DFT results

We ran r2SCAN+rVV10 on the reaction Si-O + NH3 → Si-NH2 + H-O of one molecule with one Si-O bond in organosilicate glass (SiCOH) with CH3/Si = 1 (Si22C22O33H66 model) (minimum encountered when sampling such bonds) (remark: barely checked against measurements; the glass is a bond-switching model; probably about 0.2 eV too low, to judge by coupled cluster on molecules) and found that its transition-state energy (relative to the free gas and the empty glass) is 0.93 eV.
We ran HSE06 on r2SCAN geometries on a Ga atom (bonded to 4 O; to 5 O without the defect; 2.11 Å from the defect) at an O vacancy holding one H (charge +1; as H on metal; the missing O was bonded to 3 Ga; nearest metals Ga at 1.7 Å, Ga at 1.9 Å, Ga at 2.1 Å, Ga at 3.3 Å and Ga at 3.4 Å) in amorphous-phase Ga2O3 (remark: such values missed their lab check; a learned potential made the glass) and found that its quadrupole coupling C_Q of ⁷¹Ga is -28.8 MHz.
We ran r2SCAN meta-GGA on the Σ7 (321)[-111] symmetric tilt grain boundary in bcc Mo (pulled along its normal at 0 K with the lateral lattice held, 30-site bicrystal 2.7 Å across at its narrowest with boundaries 13 Å apart, 450 eV cutoff) (remark: not checked against measurements; usually a few % past an instability) and found that its ideal tensile strength (the highest normal stress) is 24.6 GPa.
We ran ωB97M-V/SMD//B3LYP-D4 with no outer waters on the aqueous conversion of [Zr(C2H3O2)2(OH)2(H2O)] (distorted pentagonal bipyramidal, singlet, ligand bound by 4 carboxyl O) to [Zr(C2H3O2)2(OH)2(H2O)3] (pentagonal bipyramidal, singlet, ligand bound by 2 carboxyl O) (balanced by liquid water; ligand, in any protonation state: acetate) (remark: not checked against measurements) and found that its standard Gibbs energy change at 25 °C is 27.7 kJ/mol.
We ran r2SCAN meta-GGA on Td-NbIrTe4 (Pmn2_1, no. 31) (structure optimized with r2SCAN, axes chosen so that c > b > a) (remark: without dispersion, so weakly bound layers or chains may lie too far apart; its Fermi surface is small, so slight doping could change this greatly) and found that its ballistic conductance per area (across the (111) plane) is 0.0664 ×10¹⁵ S/m².
When the reaction hfac* + NH3* → Hhfac* + NH2* on Ru(0001) (Hhfac: hexafluoroacetylacetone (enol), hfac: hexafluoroacetylacetonate) is calculated with harmonic transition-state theory on rev-vdW-DF2 (remark: this method missed its lab check on barriers; a lower minimum lies just before the saddle), the log10 of the forward rate constant in s⁻¹ (200 °C, per site at unit coverages) is 3.5, the log10 of the forward rate constant in s⁻¹ (300 °C, per site at unit coverages) is 5.0 and the log10 of the forward rate constant in s⁻¹ (400 °C, per site at unit coverages) is 6.0.
We ran DFT (PBEsol) on carbon at an interstitial site in Si (+1 charge state with 1 unpaired e⁻) (remark: from a small supercell, whose images affect the defect strongly) and found that its distance from C to Si (the nearest Si) is 1.77 Å, its stretching force constant between C and Si (the nearest Si) is 19.6 eV/Å², its distance from C to Si (the 2nd to 3rd nearest Si) is 1.84 Å and its stretching force constant between C and Si (the 2nd to 3rd nearest Si) is 13.5 eV/Å².
When an O atom (bonded to 1 In, 1 Ga and 1 Zn; 2.85 Å from the defect) at interstitial H (charge +1; as a hydroxyl; nearest metals Zn at 2.6 Å, In at 2.6 Å, In at 2.7 Å, Zn at 2.9 Å and Zn at 3.1 Å) in amorphous InGaZnO4 of low density (5.24 g/cm³) is calculated with HSE06 on r2SCAN geometries (remark: such values missed their lab check; a learned potential made the glass), the quadrupole coupling C_Q of ¹⁷O is 5.29 MHz.